ordered Hf0.5Zr0.5O2 (I41/amd), (110) surface, 7.1 Å slab by DFT-LDA (remark: doubtful: it includes the strain energy of another functional's geometry) → surface energy γ 1.67 J/m2